Calculated properties

Within r2SCAN on a learned potential's geometries, an added carbon atom in amorphous Ta4N (averaged over the simulated samples) (remark: a learned potential made the glass) is found to have an average hopping distance along the lowest-barrier endless path of 1.6 Å.